DFT results

Al4P2AsSb [R3m, #160], Se_Sb center, 1 of 4 replaced by PBE0 => theoretical max. energy gap near E_F 1.253 eV, theoretical highest occupied to lowest unoccupied eigenvalue gap 0.000 eV
TaNO [C2/m], (100) surface, 6.2 Å film by GGA-PBEsol => E_surf 0.79 J/m^2
GaSb, (110) film, about 11 Å thick, with Bi for the outermost Sb by HSE06@PBE => electron affinity χ 3.56 eV
KC [Immm, #71], (100) face, 4.7 Å thick film by PBE+D3(BJ) => VBM depth below vacuum 3.59 eV
GaAlNP [Pmn21, #31] by r²SCAN => formation energy from the elements -0.57 eV per atom
SiCO4 [C2221], (110) surface, 4.4 Å film by GGA-PBE => electron affinity χ 2.17 eV
YGaAlN3 [P21], (100) surface, 15.3 Å film by GGA-PBE => electron affinity χ 1.81 eV
Sb4Se3Te3 [P-1, #2], (110) face, 7.0 Å thick film by GGA-PBEsol => E_surf 0.29 J/m^2